Calculated properties

[AMSET without the carriers' screening of phonons (r2SCAN's bands fitted to HSE06's, with spin-orbit coupling)] MgAs₂Te₂Se₂ (space group No. 62): share of polar phonons in the pure crystal's scattering of electrons at 300 K = 91 %, ratio of the best axis's peak power factor with electrons at 300 K by AMSET to the worst axis's at that doping = 33.9, peak power factor with electrons at 300 K by AMSET along the best axis = 24.0 μW/(cm K²), conductivity with 10¹⁹ electrons per cm³ at 300 K by AMSET = 173 S/cm, mobility with 10¹⁹ electrons per cm³ at 300 K by AMSET = 108 cm²/(V s)
[Boltzmann equation in PET-MAD, on a structure that the potential relaxed and DFT didn't] Be₄TeSe₃ (space group No. 160), temperature: 300, grain: 20: mean lattice thermal conductivity in grains of 20 nm at 300 K by the Boltzmann equation in a learned potential = 7.57 W/(m K)
[rev-vdW-DF2] (NS2)(AsF6) (space group C2/m): volume = 16.0 Å³ per atom
[HSE06] Mg₂Pb (dimagnesium plumbide) (space group No. 136): formation energy = 0.06 eV per atom [expt.: Mg2Pb (antifluorite, Fm-3m): formation enthalpy -52.72 kJ/mol (300 K)]
[r2SCAN] Ti₂Ta₂O₉ (space group No. 63): volume = 12.9 Å³ per atom
[r2SCAN+rVV10] Cd2SiTe2Se2 (space group C2): computed least direct gap = 1.25 eV
[r2SCAN] CoNiP₆ (space group No. 12), (10-1) surface, non-spin-polarized: surface energy = 1.04 J/m²
[the Bethe-Salpeter equation (on r2SCAN's bands)] (BF3)(CF4)2(ClO2F) (space group P1), gap: G0W0: binding energy of the lowest singlet exciton by the Bethe-Salpeter equation = 4.939 eV, height of the first bright exciton above the lowest singlet = 2809 meV, separation of the lowest singlet from the first that isn't dark = 0.000 meV, total oscillator strength of the first bright exciton = 0.19 per nm³, best-polarised oscillator strength of the first bright exciton = 0.6 per nm³, height of the lowest singlet exciton above the lowest triplet = 1348.3 meV